According to rev-vdW-DF2, interstitial P in the subsurface of Al-terminated Al3Ta(110) (1.4 P nm⁻², minimum-energy site for 2.15 Å ≤ depth ≤ 5 Å) (remark: metastable, as a structure with a displaced host atom lies over 1 eV lower) has a P height above the topmost atoms of the clean surface of -5.15 Å, a minimum P–Al interatomic distance of 2.25 Å, a minimum P–Ta interatomic distance of 2.25 Å and a QTAIM charge of P of -2.47 e.

At the rev-vdW-DF2 level, the θ-CuAl2(001) slab with one P atom substituted at the Cu site 1.0 Å below its Al-terminated surface (structural relaxation displaces phosphorus from the site) shows a P height above the topmost atoms of the clean surface of 1.12 Å, an off-center displacement of P of 2.10 Å, a minimum P–Al interatomic distance of 2.48 Å, a QTAIM charge of P of -1.88 e and a largest shift in a host atom's position of 0.09 Å.

At the rev-vdW-DF2 level, phosphorus incorporated at one Si lattice site 2.5 Å beneath the Si-terminated (112) surface of WSi2 (tetragonal) shows a P height above the topmost atoms of the clean surface of -2.52 Å, an off-center displacement of P of 0.03 Å, a minimum P–W interatomic distance of 2.55 Å, a minimum P–Si interatomic distance of 2.60 Å, a QTAIM charge of P of -0.69 e and a largest shift in a host atom's position of 0.10 Å.

At the rev-vdW-DF2 level, P substituting for one Si atom at a depth of 3.2 Å in Si-terminated Mo3Si(110) shows a P height above the topmost atoms of the clean surface of -3.24 Å, an off-center displacement of P of 0.01 Å, a minimum P–Mo interatomic distance of 2.61 Å, a QTAIM charge of P of -0.95 e and a largest shift in a host atom's position of 0.03 Å.